hexagonal CW (space group P-6m2), argon trapped by the carbon vacancy, argon with 6 W and 8 C in its coordination shell / r²SCAN / shortest Ar-W distance 2.34 Å / shortest Ar-C distance 2.82 Å / distance of Ar from the nearest ideal C site (a vacated one) 0.00 Å
amorphous Ga-Zn oxide (Ga:Zn = 1:1), H atom (neighbours Zn at 1.59 Å (which has 3 O), Ga at 2.14 Å (4 O); nearest O at 2.42 and 2.49 Å) at interstitial H (charge -1; as H on metal; nearest metals Zn at 1.6 Å, Ga at 2.1 Å, Ga at 2.4 Å, Zn at 3.0 Å and Zn at 3.1 Å) / r²SCAN (remark: such values missed their lab check, which had only other elements; a learned potential made the glass; usually not the lowest form at this charge) / quadrupole coupling C_Q of ²H 0.069 MHz / field-gradient asymmetry η 0.20
gaseous NbO(OH)(OiPr)2, name: hydroxodiisopropoxooxoniobium / ωB97X-D3(BJ) / Hirshfeld charge on the Nb atom 0.95 e / Hirshfeld charge on the lone O on the central Nb -0.43 e / Hirshfeld charge on the hydroxo ligand -0.21 e / Hirshfeld charge on each isopropoxo ligand -0.15 e
rutile-type TiO2 with 1 Bi on the Ti sublattice and 1 F on the O sublattice per 16-formula-unit cell, stress-free P1 structure, lowest-energy arrangement identified / GGA-PBEsol (remark: not checked against measurements; the rutile cell can't hold a distortion that may lower it) / lowest zone-center optical phonon (48-atom cell, no LO-TO splitting) 36 cm-1 / highest zone-center optical phonon (48-atom cell, no LO-TO splitting) 804 cm-1
C-type O3Y2, cobalt dopant on an yttrium site, charge -2, spin 1, on the Y site with 6 O at a mean 2.28 Å, about C1 symmetry, nucleus: O with 1 Co at 2.01 Å and 3 Y at 2.23 to 2.30 Å, 2.01 Å from the atom with the most spin / HSE06 / net p spin on the atom (in its PAW sphere) 0.010 electrons
non-centrosymmetric orthorhombic ZrO2 (Pca2_1) with a cation-site Al fraction of 12.5%, a compensating O-site vacancy fraction of 3.12% and dopant clustering on adjacent sites, variable-cell relaxation to zero stress, Zr28Al4O62 supercell / r²SCAN+rVV10 (remark: not checked against measurements) / computed band gap (counting any defect levels) 3.97 eV
clean (010) surface of β-Ga2O3, surface O atom (bonded to 2 Ga, and to Ti of the adsorbate; 0.1 Å above the adsorbate-free surface's top heavy atom) beside the adsorbed product of the step TiCl4 → TiCl3* + Cl*, surface concentration Γ = 0.73 nm⁻² / r²SCAN on r²SCAN+rVV10 geometries (remark: the surface is metastable, as it has a lower form; the product may have lower forms) / Bader charge of O (ground state) -1.22 e / Bader charge of O (with the core hole, counting its charge) -0.78 e
amorphous In-Ga-Zn oxide (In:Ga:Zn = 1:3:6), Zn atom (bonded to 4 O; 2.60 Å from the defect) at an O vacancy holding one H (charge -1; as H on metal; the missing O was bonded to 1 In, 1 Ga and 2 Zn; nearest metals Zn at 1.6 Å, Zn at 1.8 Å, Ga at 2.2 Å, In at 2.3 Å and Zn at 2.6 Å) / LAK on r²SCAN geometries (remark: such values missed their lab check; a learned potential made the glass; it may ionize in a larger cell; metals trap two of the electrons, and in HSE06 such forms are almost never as stable as charge +1) / quadrupole coupling C_Q of ⁶⁷Zn 18.0 MHz
(10-10) face of β-Si3N4 (4.5 NH2 + 4.5 NH per nm²) after adsorption of 3.0 HF per nm², reaction HF(g) → HF(surface, split or whole), 1.32 nm^2 surface supercell / r²SCAN+rVV10 (remark: not checked against measurements) / mean reaction energy (from zero up to this coverage) -1.57 eV / mean reaction energy (from 1.5 per nm² up to this coverage) -1.53 eV
sphalerite-type CdTe, vacancy–arsenic complex (V_Te–As_Te), charge +1, atom: As with 4 Cd at 2.54 to 2.61 Å, part of the defect / r²SCAN / Bader charge of As (ground state) -0.68 e
bare (110)-oriented tantalum surface, ordered monolayer of the thiol C18H38S (R-SH → RS* + ½ H2, R = octadecyl) / BEEF-vdW on rev-vdW-DF2 geometries (remark: this kind of calculation missed its lab check) / packing density with the lowest energy per molecule (out of 3.72, 4.35 and 5.21) 4.35 molecules/nm²
m-HfO2, tungsten–silicon complex (W_Hf–Si_Hf), N↑ − N↓ equivalent to 0 μB at q = +2 and 1 μB at q = +1 / DD-r²SCAN (remark: such barriers missed their lab check, and real ones can be far lower) / Marcus capture barrier (electron capture at charge +2) 1.18 eV
α-cristobalite SiO2(101) slab bearing 4.9 single silanols (≡Si-OH) per square nanometer of surface, band of the bend of OH bonded to Si (the higher in wavenumber of 2 such; one mode per cell) at the reacting site after the step O-SiH2I* + H2O → O-SiH2(OH)* + HI (earlier: SiH2I2 binds at O-H and loses I as HI), supercell cross-section 1.6 nm² / rev-vdW-DF2 (remark: such values missed their lab check in r2SCAN+rVV10; the product may have lower forms) / harmonic wavenumber 1107 cm-1
polar orthorhombic (Pca21) Hf0.5Zr0.5O2 with Sr on 6.25% of the cation sites and Nb on 12.5% of the cation sites, stress-free, Hf13Zr13Nb4Sr2O64 SQS supercell, one configuration / r²SCAN+rVV10 / effective coordination number of Nb 6.2 / mean bond length of Nb 2.036 Å / effective coordination number of Hf 6.6 / mean bond length of Hf 2.128 Å / effective coordination number of Zr 6.5 / mean bond length of Zr 2.142 Å
monoclinic HfO2, space group P21/c, with La on 6.25% and Nb on 6.25% of cation sites, epitaxial constraint: polar phase (001), biaxial strain 0%, orientation of lowest energy for this phase, 1 SQS, Hf28La2Nb2O64 / HSE06 on r²SCAN+rVV10 geometries (remark: not checked against measurements) / highest filled level relative to the polar Pca21 film's (aligned at the anions) 0.00 eV / lowest empty level relative to the polar Pca21 film's (aligned at the anions) -0.03 eV
cubic AsGa, hydrogen–copper complex (H_i–Cu_Ga), N↑ − N↓ equivalent to 1 μB at q = 0 and 0 μB at q = -1 / r²SCAN (remark: depends on the cell's size; from an extrapolated curve; such barriers missed their lab check, and real ones can be far lower) / classical capture barrier from the configuration-coordinate curves (hole capture at charge -1) 0.06 eV
cubic NZr (space group Fm-3m), antimony dopant on a zirconium site / optB86b-vdW on r²SCAN geometries (remark: not checked against measurements) / solution energy (against bulk Sb and bulk Zr) 6.95 eV
CF2 adsorbed on AlN(10-10), with one NH2 on each top Al and one H on each top N, coverage 1.08 per nm², intact / rev-vdW-DF2//r²SCAN+rVV10 (remark: not checked against measurements; at best metastable, as a reacted form is lower in r2SCAN+rVV10) / adsorption energy (negative if bound) -1.10 eV
amorphous SiBCN containing 8 atomic percent hydrogen (modeled as Si28B24N54C8H10), reaction Si-C + CH3OH → Si-OCH3 + H-C of one molecule with one Si-C bond, at one Si–C bond (1.82 Å) chosen for its low-lying transition state, where the attacked Si has 3 N and 1 C neighbors and the leaving C has 1 B and 2 Si, at 106° and 133° to the bond / r²SCAN+rVV10 (remark: this method missed its lab check on reaction energies; the glass is a bond-switching model; other bonds change too; this glass's gap and easiest reactions may be those of defects; the attacked bond doesn't fully break; counted from a lower form of the glass) / reaction energy (from the free gas and the empty glass, negative if favourable) -0.97 eV
aqueous conversion of [Au(SO4)(OH)(H2O)2] (square planar, singlet, ligand bound by 1 sulfuryl O) to [Au(HSO4)(OH)2(H2O)] (square planar, singlet, ligand bound by 1 sulfuryl O, protonated at sulfuryl O), balanced by liquid water; ligand, in any protonation state: sulfate / ωB97M-V/SMD//B3LYP-D4 with no outer waters (remark: not checked against measurements) / standard Gibbs energy change at 25 °C -3.7 kJ/mol
an O vacancy near the interface of amorphous HfO2 on amorphous Al2O3, 5.5 Å into the amorphous HfO2 from interface 1, at a site bonded to 3 Hf / HSE06 (remark: one site in one model; a metastable level; not converged with the cell's size; this method missed its lab check; includes rebonding) / vertical level above valence band of amorphous HfO2 (charge +1 to 0) 5.60 eV / relaxation energy after the vertical transition (charge +1 to 0) 1.45 eV / vertical level above valence band of amorphous HfO2 (charge 0 to +1) 3.06 eV / relaxation energy after the vertical transition (charge 0 to +1) 1.10 eV / mass-weighted displacement ΔQ between the charge states (+1/0) 26.2 amu^½ Å
amorphous silicon nitride with excess silicon and 13 at.% incorporated H (SiN:H, simulated as Si52N56H16), one N2 molecule, at the limiting aperture of a single model cell, centered 1.81 Å from the closest atom of the undeformed glass, with a nearest contact of 2.21 Å from diffusant N to network N / r²SCAN+rVV10 (remark: not checked against measurements; the glass is a bond-switching model; for the intact gas, which may also react with the glass; the gas reacts beyond the saddle; the gas is partly an ion, which semilocal DFT favours) / barrier to permeation (highest point of the easiest path through the glass, relative to the free gas) 4.28 eV / barrier to diffusion (highest point of the easiest path through the glass, relative to the lowest site) 4.44 eV / zero-point correction to the barrier to permeation 0.07 eV
aqueous conversion of [Co(C2H5O7P2)(H2O)3] (octahedral, quintet, ligand bound by 1 alcohol O and 2 phosphoryl O, protonated at phosphoryl O ×2) to [Co(C2H5O7P2)(H2O)4] (octahedral, quintet, ligand bound by 2 phosphoryl O, protonated at phosphoryl O ×2), balanced by liquid water; ligand, in any protonation state: 1-hydroxyethane-1,1-diphosphonate / LC-ωPBE-D3(BJ)/SMD//B3LYP-D4 with no outer waters (remark: not checked against measurements; a ligand is largely a radical, so the oxidation state is only formal) / standard Gibbs energy change at 25 °C 9.9 kJ/mol
(CH3)2NNH2* → N(CH3)2* + NH2* step on acac-precovered Rh(111) (1.9 acac nm⁻²), 1.57 nm² cell, acac: acetylacetonate / harmonic transition-state theory on rev-vdW-DF2 (remark: this method missed its lab check on clean surfaces' barriers; may be too fast, as any rise to the separated fragments isn't counted) / log10 of the forward rate constant in s⁻¹ (200 °C) 9.9 / log10 of the forward rate constant in s⁻¹ (300 °C) 10.8 / log10 of the forward rate constant in s⁻¹ (400 °C) 11.5